We ran rev-vdW-DF2 on cyclo[CH2CH2CH2CH2CH2] adsorbed on Si-terminated HfSi(210) (axes b < c < a) and found that its shortest interfacial C–Hf bond, adsorbate C to surface Hf is 2.75 Å, its shortest interfacial H–Hf bond, adsorbate H to surface Hf is 2.29 Å and its length of the longest C-C bond within the adsorbed species is 1.55 Å.